B3LYP-D4/C-PCM run on first intermediate in HF-induced Ga–P bond rupture in water for a Ga(OH)2(H2O)–PH2 cluster representing GaP, 1 further explicit water, etchant at 1 mol/L, a path on which the metal first binds the new group; at this point: with the bond whole and a new group other than water on the metal finished: Ga-P bond distance (bond to the leaving group) = 2.327 Å, new Ga–F bond length = 1.836 Å, angle between the newly formed bond and the leaving-group bond = 117 °